| Crystal | Space group | Functional | Result |
|---|---|---|---|
| LiPuSe₂ | R-3m, rhombohedral | r²SCAN shifted to the HSE06 gap | static refractive index n(0) 2.51; ε_inf 6.28; index of refraction n for 589 nm light 2.82; Δn(λ → ∞) 0.277; Δn(589 nm) 0.515; absorption threshold for vertical transitions at α = 1 μm⁻¹ 2.28 eV |
| MgMn₆Nb₄O₁₈ | P3, trigonal | r²SCAN+U shifted to the HSE06 gap | static refractive index n(0) 2.27; ε_inf 5.16; index of refraction n for 589 nm light 2.35; Δn(λ → ∞) 0.078; Δn(589 nm) 0.216; absorption threshold for vertical transitions at α = 1 μm⁻¹ 1.73 eV |
| KAm(NH2)4 | C2/c | r²SCAN shifted to the HSE06 gap | static refractive index n(0) 1.69; ε_inf 2.87; index of refraction n for 589 nm light 1.76; Δn(λ → ∞) 0.111; Δn(589 nm) 0.197; Abbe number Vd 7.0 |
| C₁₄H₁₆AlNS₂ | P-1, triclinic | r²SCAN+rVV10 shifted to the HSE06 gap | static refractive index n(0) 1.86; ε_inf 3.46; index of refraction n for 589 nm light 1.95; Δn(λ → ∞) 0.475; Δn(589 nm) 0.604; Abbe number Vd 11 |